When the (101) surface of RuNiSi4 [P4/mmm] (6.4 Å film) is calculated with PBE, the density of states within about 0.2 eV of the Fermi level is 0.423 states/eV per atom.